Calculated properties

We ran DD-RSH-CAM on Pd replacing Mg (Pd_{Mg}) in orthorhombic ordered Mg0.5Zn0.5O [Pmc2_1] (an ordered alloy) and found that its nearest-neighbour distance d_NN of Pd (neighbour: O), charge 0 is 2.12 angstrom, its Pd off-site displacement, q = 0 is 0.11 angstrom, its nearest-neighbour distance d_NN of Pd (neighbour: O), charge -1 is 2.15 angstrom and its Pd off-site displacement, q = -1 is 0.37 angstrom.

We ran DD-RSH-CAM on Pd replacing Al (Pd_{Al}) in yttrium aluminum garnet (Y3Al5O12) (on the 16a site with 6 O neighbours at a mean 1.92 Å) and found that its nearest-neighbour distance d_NN of Pd (neighbour: O), charge +1 is 1.96 angstrom, its Pd off-site displacement, q = +1 is 0.00 angstrom, its nearest-neighbour distance d_NN of Pd (neighbour: O), charge 0 is 2.01 angstrom, its Pd off-site displacement, q = 0 is 0.00 angstrom, its nearest-neighbour distance d_NN of Pd (neighbour: O), charge -1 is 2.17 angstrom and its Pd off-site displacement, q = -1 is 0.00 angstrom.

We ran r²SCAN on Pd replacing Zr (Pd_{Zr}) in ordered Hf0.5Zr0.5O2 [P2_1] (an ordered alloy) and found that its nearest-neighbour distance d_NN of Pd (neighbour: O), charge +3 is 1.94 angstrom, its Pd off-site displacement, q = +3 is 0.35 angstrom, its nearest-neighbour distance d_NN of Pd (neighbour: O), charge +2 is 1.95 angstrom, its Pd off-site displacement, q = +2 is 0.33 angstrom, its nearest-neighbour distance d_NN of Pd (neighbour: O), charge -3 is 2.10 angstrom and its Pd off-site displacement, q = -3 is 0.48 angstrom.